- monoclinic HfO2 (space group P21/c, no. 14), defect pair of a zirconium-for-hafnium substitution and a carbon-for-oxygen substitution, charge +3, spin 1/2, on the O site with 3 Hf at a mean 2.08 Å, about C1 symmetry, nucleus: O with 1 C at 1.38 Å, 1 Hf at 2.19 Å and 1 Zr at 2.22 Å, 1.38 Å from the atom with the most spin: hybrid DFT (HSE06) smallest-magnitude principal value of the ¹⁷O hyperfine tensor 5.91 MHz, ¹⁷O HFC principal value A_ii (second largest in magnitude) 7.69 MHz, ¹⁷O principal hyperfine coupling constant (largest in magnitude) -49.1 MHz, core spin-polarisation contribution to A_iso(¹⁷O) 14.2 MHz